Within hybrid DFT (HSE06), a (001) slab of monoclinic TiMnO4 (P2/c) (film 4.9 angstroms in thickness) (remark: not the ground state) is found to have an ionization energy of 7.96 eV. The Hf_Sc defect in monoclinic ScZr4In (C2/m) (1 in every 6 substituted) was studied in DFT (r2SCAN), where its lattice constant a equals 4.440 Å, its lattice constant b equals 14.27 Å, its lattice constant c equals 4.340 Å, its mean distance from the doped site to its 12 nearest neighbours equals 3.192 Å and its change in volume per atom equals -0.483 %.